| formula | space group | method | remark | ratio of bulk to shear moduli (K/G) | longitudinal sound velocity [km/s] | transverse speed of sound [km/s] | mean sound speed [km/s] | θD [K] | minimum lattice thermal conductivity κ_min [W m-1 K-1] |
|---|---|---|---|---|---|---|---|---|---|
| MnMo₆Te₆ | C2/m, #12 | r2SCAN+rVV10 | metallic, and in good metals electrons carry most of the heat | 1.98 | 3.00 | 1.65 | 1.84 | 187 | 0.41 |
| La2Pd4AlGe3 | P-4m2 | DFT (r2SCAN) | metallic, and in good metals electrons carry most of the heat | 3.04 | 4.54 | 2.17 | 2.44 | 270 | 0.68 |
| AgInTeSe | I2₁2₁2₁, #24 | r2SCAN+rVV10 | - | 3.75 | 3.33 | 1.48 | 1.67 | 159 | 0.36 |
| Sc₂Mg₂C | R3̄m, #166 | DFT (r2SCAN) | metallic, and in good metals electrons carry most of the heat | 1.68 | 6.55 | 3.77 | 4.19 | 459 | 1.1 |
| KMnP | P4/nmm | r2SCAN+rVV10 | - | 1.45 | 4.63 | 2.78 | 3.07 | 325 | 0.72 |
| Zr₈Fe₂Pd | C2/m, #12 | DFT (r2SCAN) | metallic, and in good metals electrons carry most of the heat | 2.85 | 4.64 | 2.27 | 2.55 | 279 | 0.69 |
| Y2(SO4)3 | C2/c | DFT (r2SCAN) | - | 1.97 | 5.83 | 3.21 | 3.57 | 450 | 1.2 |
| CaAg₁₂ | I4/mmm, #139 | DFT (r2SCAN) | metallic, and in good metals electrons carry most of the heat | 3.73 | 3.63 | 1.62 | 1.82 | 203 | 0.54 |